Simulation summary

Task: estimate the DFT-HSE06 result for the neutral point defect N$_\text{i}$ in rhombohedral Ti$_{2}$V$_{2}$C$_{3}$N (R$\bar{3}$m, rhombohedral) (32-atom cell, from the pure elements) (remark: doubtful: it includes the strain energy of another functional's geometry).
Answer: defect formation enthalpy ΔH$_{f}$ 3.71 eV

Q: What does DFT-HSE06 give for the neutral point defect Sr$_\text{i}$ in tetragonal SrScSb (P4/nmm, tetragonal) (24-atom cell, from the pure elements) (remark: doubtful: it includes the strain energy of another functional's geometry)?
A: The defect formation enthalpy ΔH$_{f}$ is 3.51 eV.

Q: What does r2SCAN+D3(BJ)-ATM give for the neutral point defect V$_\text{Ta}$ (site 2 of 5) in monoclinic ordered Ta$_{1.25}$Nb$_{0.75}$C (Cm, monoclinic) (36-atom cell, from the pure elements)?
A: The defect formation enthalpy ΔH$_{f}$ is 5.43 eV.

Task: estimate the DFT (LDA) result for a neutral Cu-on-Ge antisite in CuTiGe (P63mc) (36-atom cell, from the pure elements) (remark: doubtful: it includes the strain energy of another functional's geometry).
Answer: defect formation enthalpy ΔH$_{f}$ 1.15 eV